{"formula": "Zn3HgSe4", "sg": "No. 42", "case": "Aem2 ordering", "xc": "DFT-PBEsol", "ΔH_f [eV/atom]": -0.5}
{"formula": "AgCu3Bi3", "sg": "No. 107", "xc": "DFT-PBEsol", "ΔH_f [eV/atom]": 0.2}
{"formula": "Pb5Ge6C", "sg": "No. 6", "xc": "PET-OMAD-S (machine-learned potential)", "remark": "doubtful: it relaxed to a cell whose proportions differ from the given one's by over 8%", "ΔH_f [eV/atom]": 0.3}
{"formula": "Ni3Cu7", "sg": "C2/m", "xc": "DFT-PBEsol", "ΔH_f [eV/atom]": 0.0}
{"formula": "TaNbNi3", "sg": "No. 99", "xc": "DFT-r2SCAN", "ΔH_f [eV/atom]": -0.2}
{"formula": "MoRu8", "sg": "No. 139", "xc": "DFT-r2SCAN", "ΔH_f [eV/atom]": 0.1}
{"formula": "Zr4NiCu", "sg": "No. 97", "xc": "OFR2", "ΔH_f [eV/atom]": -0.2}
{"formula": "Au3CuS2", "sg": "No. 141", "xc": "LAK", "remark": "doubtful: it includes the strain energy of another functional's geometry", "ΔH_f [eV/atom]": -0.2}